{"compound": "Ge–Si bond cleavage in GeH3-SiH3 (a cluster model of SiGe) by OH⁻ in aqueous solution", "system": "3 additional explicit water molecules, 1 M etchant, direct pathway without adduct formation", "method": "ωB97M-V/C-PCM//B3LYP-D4", "remark": "this method missed its lab check", "Gibbs energy change ΔG for forming the prereaction complex from the separated reactants at 25 °C [kJ mol⁻¹]": 39.8, "ΔG‡ of the first step (concerted Ge–O formation and Ge–Si cleavage) measured from the separated reactants at 25 °C [kJ mol⁻¹]": 108.7, "relative Gibbs energy ΔG of the intermediate (bond cleaved, incoming group bound to the central atom, 25 °C, separated reactants as zero) [kJ mol⁻¹]": 95.9, "free energy of the hydrogen-transfer transition state TS2 with respect to the isolated reactants at 25 °C [kJ mol⁻¹]": 102.5, "ΔG of the product complex vs. separated reactants (25 °C) [kJ mol⁻¹]": 18.0}
{"compound": "clean (110) face of InAs", "system": "reaction Sb (adatom) + As (top layer) → Sb (top layer) + As (adatom) (an adatom's exchange into the top layer), cell cross-section 1.57 nm² parallel to the surface", "method": "rev-vdW-DF2//r2SCAN+rVV10", "remark": "not checked against measurements", "energy of reaction [eV]": 0.35}
{"compound": "the gas-phase reaction AsCl3 + HF → AsFCl2 + HCl", "method": "CCSD(T)//PBE0-D3(BJ)", "enthalpy of reaction at 298 K [kJ mol⁻¹]": 4.8}
{"compound": "reaction IrCp(CO)2(g) + 9/4 H2(g) → Ir(s) + 3/4 CpH(g) + 2 CO(g) + 5/4 CH4(g)", "method": "ωB97M-V with measured sublimation enthalpies", "remark": "this method missed its lab check", "reaction enthalpy at 298 K [eV]": -0.67}
{"compound": "the gas-phase reaction La(iPrCp)3 + H2O → La(iPrCp)2(OH) + iPrCpH", "method": "transition-state theory on PBE0-D3(BJ)", "remark": "not checked against measurements; the saddle lies below the separated products; the barrier from the reactants' complex may be much higher", "log10 of the rate per molecule in s⁻¹ at a co-reactant partial pressure of 100 Pa and 200 °C": -0.8, "log10 of the rate per molecule in s⁻¹ at a co-reactant partial pressure of 100 Pa and 300 °C": -0.2, "log10 of the rate per molecule in s⁻¹ at a co-reactant partial pressure of 100 Pa and 400 °C": 0.2}
{"compound": "diamond cubic Si", "space_group": "#227", "system": "complex of a substitutional Ga atom and a substitutional Ga atom (Ga_Si–Ga_Si), charge -1, spin 1/2, about D3d symmetry, nucleus: Si with 4 Si at 2.35 to 2.36 Å, 7.61 Å from the atom with the most spin, mean of 6 alike", "method": "r2SCAN on HSE06 geometries", "remark": "the isotropic part lacks core polarization", "Si-29 contact hyperfine constant [MHz]": -3.75, "axial spin-dipolar term b of the ²⁹Si A-tensor (A∥ = a_iso + 2b) [MHz]": -1.04}
{"compound": "quartz (SiO2)", "space_group": "#154", "system": "complex of N on the O site and interstitial H (N_O–H_i), charge -1, spin 1/2, about C1 symmetry, nucleus: O with 2 Si at 1.60 to 1.62 Å, 3.63 Å from the atom with the most spin", "method": "PBEsol on HSE06 geometries", "remark": "this charge is never the stable one", "a_iso(¹⁷O) [MHz]": -18.8, "A_dip(¹⁷O) (A∥ = A_iso + 2A_dip) [MHz]": -0.35, "¹⁷O quadrupolar coupling constant CQ [MHz]": -5.04, "∫(ρ↑ − ρ↓) dV over the atom's Voronoi cell [electrons]": 0.007}
{"compound": "reaction Rh(cyclo[CH2CH2CHCHCH2CHCHCH])(Cp)* → Rh(Cp)* + cyclo[CH2CH2CHCHCH2CHCHCH]* on Rh(211)", "method": "harmonic transition-state theory on RPBE//rev-vdW-DF2", "remark": "the barrier may be far too high, as the path may not begin at the reactant's lowest pose", "lg(k_fwd/s⁻¹) at 200 °C": 4.6, "lg(k_fwd/s⁻¹) at 300 °C": 6.2, "lg(k_fwd/s⁻¹) at 400 °C": 7.4, "log₁₀(k_−1/s⁻¹), reverse step, per site with θ = 1 for each reacting adsorbate, T = 300 °C": -2.4}
{"compound": "NiAl", "space_group": "#221", "system": "W diffusing by the vacancy mechanism, occupying the Ni lattice site, associated with a missing Ni atom", "method": "PBEsol on r2SCAN geometries", "remark": "the same calculation in r2SCAN missed its lab check; an upper bound", "extrinsic diffusion activation energy (fixed vacancy concentration) [eV]": 2.57}
{"compound": "gaseous ZnCl(NMe2)⁻", "system": "doublet, anion of: chloro(dimethylamido)zinc", "method": "ωB97X-D3(BJ)", "E_ZPE [eV]": 2.207}
{"compound": "initially bare monoclinic HfO2(-111), then modified (O replaced by 2 F: 0.8 per nm²)", "system": "recoil ejection of HfF from the surface, kick along the outward normal to the group HfF as a whole with ligands that it shared with its neighbours, which has 5 Hf-O, 1 Hf-F and 1 F-Hf bonds to the surface and whose Hf lies 1.23 Å below the highest atom, 1.31 nm² cell at 0 K, one trajectory after a recoil of 19.28 eV", "method": "r2SCAN molecular dynamics", "remark": "may be off, as the trajectory didn't conserve energy well", "peak restoring force F_max on HfF [eV/Å]": 7.08, "Δz(HfF) at peak force [angstrom]": 1.1, "ejection angle from the surface normal as the HfF2O clears the surface [deg]": 44, "lateral KE of the ejected HfF2O as it comes clear [eV]": 0.88, "internal (rotational + vibrational) kinetic energy of the ejected HfF2O as it comes clear [eV]": 1.63, "slab kinetic energy at the moment of HfF2O escape [eV]": 2.44}
{"compound": "aqueous cleavage of the In-O bond of In(OH)2(H2O)-OGa(OH)2(H2O) (a cluster model of an oxide of In, Ga, Zn or Sn, such as IGZO or ITO) by HCl", "system": "1 M pre-complexed etchant, +3 explicit H2O, new metal-ligand bond forms first", "method": "r2SCAN-D4/SMD//B3LYP-D4", "remark": "this method missed its lab check; includes the metal's uptake of water; the metal may hold too few waters; forms with a further bridge, which can be much lower, were left out", "Gibbs energy change ΔG for forming the prereaction complex from the separated reactants at 25 °C [kJ mol⁻¹]": -95.4, "Gibbs energy of activation Δ‡G for TS1 measured from the isolated reactants (formation of the In-Cl bond, 25 °C) [kJ mol⁻¹]": -57.1, "relative Gibbs energy ΔG of the intermediate (bond uncleaved, incoming non-water group bound to the metal, 25 °C, separated reactants as zero) [kJ mol⁻¹]": -112.4, "free energy of the second transition state (In–O bond breaking) relative to the isolated reactants at 25 °C [kJ mol⁻¹]": -79.9, "ΔG of the product complex vs. separated reactants (25 °C) [kJ mol⁻¹]": -86.2}
{"compound": "4H-SiC(11-20) slab with H atoms on the remaining surface sites", "system": "band of the Si-H stretch of SiH3 bonded to C (the higher in wavenumber of 2 such; one mode per cell) at the reacting site after the step SiH4(g) → SiH3* + H* (at two bonded surface atoms (bare Si and bare C)), cell covering 1.1 square nanometres", "method": "rev-vdW-DF2", "remark": "the product may have lower forms", "bond length averaged over the stretching bonds [angstrom]": 1.483}
{"compound": "[MoO(OH)5]²⁻ in aqueous solution", "system": "distorted octahedron, spin multiplicity 2", "method": "ωB97M-V/SMD//B3LYP-D4 with no outer waters", "Wiberg bond index between molybdenum and the oxo oxygen": 1.70, "min. Mo–O(hydroxo) Wiberg bond order (WBO)": 0.41, "maximum molybdenum–hydroxide bond order (Wiberg)": 0.60}
{"compound": "bare Ru(0001)", "system": "band of the in-plane vibration of H bonded to three Ru (2 modes per cell) at the reacting site before the step F* + H* → HF (earlier: HF dissociates at a bond to H), 1.0 nm² cell", "method": "rev-vdW-DF2", "remark": "not checked against measurements", "infrared band strength per cell for out-of-plane polarisation [km/mol]": 0.0}
{"compound": "AlHF2* → AlHF* + F* on Al/Co-terminated CoAl(110)", "method": "r2SCAN+rVV10//rev-vdW-DF2", "remark": "this method puts whole depositions too far uphill; the slab's lower magnetic state isn't used", "ΔrE for separately adsorbed species [eV]": 0.56}
{"compound": "polar orthorhombic (Pca21) ZrO2 with Al on 3.12% of the cation sites, Sc on 3.12% of the cation sites and compensating vacancies on 1.56% of the O sites", "system": "stress-free, one quasi-random Zr30AlScO63 cell", "method": "r2SCAN+rVV10", "effective coordination number of oxygen": 3.3, "average bond length lav of O [angstrom]": 2.130}
{"compound": "gaseous RhBr", "system": "name: rhodium monobromide", "method": "binary-encounter-Bethe (BEB) theory on Hartree-Fock orbitals with an ωB97M-V threshold", "remark": "not checked against measurements; its ionization threshold is unsure; Hartree-Fock's electronic state may differ from DFT's", "ionization rate constant Kiz for Maxwellian electrons at Te = 2 eV [m³/s]": 6.2e-16, "ionization rate constant Kiz for Maxwellian electrons at Te = 3 eV [m³/s]": 4.1e-15, "ionization rate constant Kiz for Maxwellian electrons at Te = 5 eV [m³/s]": 2.1e-14, "ionization rate constant Kiz for Maxwellian electrons at Te = 10 eV [m³/s]": 9e-14}
{"compound": "zinc blende Ge0.5Si0.5", "system": "Bi on the Si site (Bi_Si)", "method": "DD-RSH-CAM + a hydrogenic model with r2SCAN's band mass", "remark": "spin-orbit coupling matters here, and is left out; this method missed its lab check", "(+1/0) thermodynamic transition level above the valence band edge [eV]": 0.99, "(+1/0) thermodynamic transition level below the conduction band edge [eV]": 0.02}
{"compound": "amorphous Al2O3 with 7.2 OH/nm²", "system": "H2O adsorbed on a full inhibitor layer of aniline (bound by aniline + OH* → C6H6N* + H2O; 4.5 per nm²), cell footprint 1.11 nm², gas pressure set to 10 Pa", "method": "transition-state theory on HSE06-D3(BJ)//r2SCAN+rVV10", "remark": "r2SCAN+rVV10 missed its lab check on layers' densities and losses; one patch of a glass that a learned potential made; the slab has a lower form", "base-10 logarithm of the equilibrium fractional coverage of the intact adsorbate at 250 °C, without reactions": -4.9}
{"compound": "the reaction SiCHCH2* → CH2CH* + Si* on Al-terminated θ-CuAl2(001)", "method": "RPBE//rev-vdW-DF2", "remark": "the surface itself rearranges", "Ea from the adsorbed reactant [eV]": 0.61}
{"compound": "amorphous In-Ga-Zn oxide (In:Ga:Zn = 4:1:1)", "system": "O atom (bonded to 2 In and 2 Zn; 2.55 Å from the defect) at an O vacancy (charge +2; the missing O was bonded to 2 In, 1 Ga and 1 Zn; nearest metals Ga at 2.3 Å, In at 2.3 Å, In at 2.5 Å, Zn at 2.7 Å and In at 3.6 Å)", "method": "HSE06 on r2SCAN geometries", "remark": "such values missed their lab check; a learned potential made the glass; includes a lasting rearrangement of the glass", "¹⁷O NMR quadrupolar coupling parameter C_Q [MHz]": 2.18}
{"compound": "a-Zr2Al2O7", "system": "reaction Zr-O + HF → Zr-F + H-O of one molecule with one Zr-O bond, at a representative 2.28 Å Zr–O bond, with the attacked Zr coordinated by 8 O, and the leaving O by 2 Al and 2 Zr at 99°, 102° and 135° to that bond", "method": "r2SCAN+rVV10", "remark": "a learned potential made the glass; other bonds change too; the molecule falls apart with no barrier; the attacked bond doesn't fully break", "ZPE correction to the reaction energy (from the gas-phase molecule and pristine glass) [eV]": 0.13}
{"compound": "(100)-oriented orthorhombic Hf0.5Zr0.5O2 on amorphous SiO2", "system": "Hf atom (bonded to 6 O at 1.95 to 2.39 Å and 1 H at 1.97 Å; bonded to the added H; 1.4 Å into the orthorhombic Hf0.5Zr0.5O2 from the interface) at interstitial H (charge -1; 1.1 Å into the orthorhombic Hf0.5Zr0.5O2 from the interface) in a stack", "method": "r2SCAN ΔSCF on HSE06 geometries", "remark": "atoms' shifts narrowly missed their lab check; one small model of the interface; the alloy is an ordered stand-in; the frozen core made Hf's shifts 21% too large in test molecules", "ΔEB(Hf 4f) relative to the same atom in the defect-free system [eV]": -0.43}